When tetragonal InSc2N3 (P4/nmm) is calculated with DFT-PBEsol, the lattice constant a is 3.204 angstrom and the c is 13.64 angstrom. When ZrTiGeSi3 (C2221) is calculated with DFT-r2SCAN, the lattice constant a is 5.007 angstrom, the unit cell dimension b is 8.558 angstrom and the c is 8.831 angstrom. We ran DFT-HSE06 on the neutral O(i) defect in tetragonal Al3In3Y2N8 (P-4) (32-site supercell) and found that its calculated width of the largest electronic gap close to EF is 1.440 eV and its calculated HOMO-LUMO gap is 1.440 eV. We ran HISS on the (110) surface plane of orthorhombic RhMg2 (Cmcm) (film thickness 12.4 Å) and found that its calculated band gap is 0.00 eV. When orthorhombic Zr2HfN (Immm) is calculated with OFR2, the electronic DOS in a window of about ±0.2 eV centered on the Fermi energy is 0.531 states/eV per atom and the mean Fermi velocity ⟨vF⟩ is 3.764 10⁵ m/s. When the (100) surface plane of tetragonal Cu8Pd (I4/mmm) (film thickness 15.3 Å) is calculated with DFT-PBEsol (remark: doubtful), the electronic DOS in a window of about ±0.2 eV centered on the Fermi energy is 0.362 states/eV per atom. We ran DFT-PBEsol on the (110) surface plane of tetragonal Zn2NiSc3 (P4/mmm) (film thickness 9.1 Å) and found that its calculated band gap is 0.00 eV. We ran DFT-r2SCAN on the (100) surface plane of orthorhombic MoZrSi (Pnma) (film thickness 10.4 Å) and found that its mean nearest-neighbour (NN) spacing is 2.578 angstrom, its film thickness (nucleus to nucleus) is 9.383 angstrom and its shortest interatomic distance d_min is 2.421 angstrom.